{"compound": "Au8GaSi2", "space_group": "C2/m", "method": "r²SCAN", "Au–Si nearest-neighbor distance [Å]": 2.51, "Au–Ga nearest-neighbor distance [Å]": 2.60}
{"compound": "Pt2ZnAl", "space_group": "P4/mmm", "method": "r²SCAN", "dip position in the reflection spectrum [nm]": 500, "dip reflectance [%]": 42}